DFT results

compound, symmetry, system, functional, result
fluorite-type SrCl2, -, -, rev-vdW-DF2, lowest optical phonon frequency at Γ (imaginary shown as negative) 142.5 cm^-1
Ta2NbRu6Pt3, #12, 8 GPa, SevenNet-0 (machine-learned potential), lowest optical phonon frequency at Γ (imaginary shown as negative) 60.51 cm^-1
SnGeTe3, P-31m, -, rVV10, N(E) within ~0.4 eV of EF 0.402 states/eV per atom; Voigt–Reuss–Hill shear modulus 9.03 GPa; polycrystalline Young's modulus (Hill) 24.60 GPa; elastic constant C11 53.36 GPa; elastic constant C12 23.89 GPa; elastic constant C13 19.81 GPa
Rb4OBrI, #107, -, HSE06, electron effective mass 0.38 m0